formula  space group  method  result
AgMnY₂  P4/mmm  DFT (r2SCAN)  principal EFG component V_zz at the Y site -0.26 ×10²¹ V/m²; η_Q(Y) 0.00; principal EFG component V_zz at the Mn site 1.78 ×10²¹ V/m²; η_Q(Mn) 0.00; absolute value of the nuclear quadrupole coupling constant of manganese 14.2 MHz; highest zero-field quadrupole resonance frequency of the Mn nuclei 4.26 MHz
Sr2YScS4  P2/m  DFT (r2SCAN)  ΔE_f -2.26 eV atom⁻¹
Ga₂Ni₃Tb  P6/mmm  DFT (r2SCAN)  NN Ni–Ga separation 2.42 Å; nearest-neighbour spacing d(Ni–Ni) 2.46 Å; NN Tb–Ni separation 2.75 Å; NN Tb–Ga separation 3.03 Å
KAgCeBr6  P-31c  r2SCAN+rVV10 shifted to the HSE06 gap  calculated energy difference ΔE (absorption onset minus band gap) 0.11 eV; photon energy hν at the 10 per micron onset of direct absorption 2.02 eV; α at 589 nm (direct transitions only) 26 per μm; ideal solar cell efficiency η (thickness L = 0.5 μm, direct absorption) 16.4 %